Computed values

| compound | system | functional | remark | log10 of the equilibrium fractional coverage by the intact molecule at 250 °C, ignoring reactions |
|---|---|---|---|---|
| noncrystalline SiO2 with a surface Si-CH3 concentration of 4.1 per nm² | Mo(CO)6 adsorbed, supercell area 1.45 nm², p_gas = 10 Pa | transition-state theory on optB88-vdW//r2SCAN+rVV10 | not checked against measurements; one patch of a glass that a learned potential made; the slab may have a lower form | -6.9 |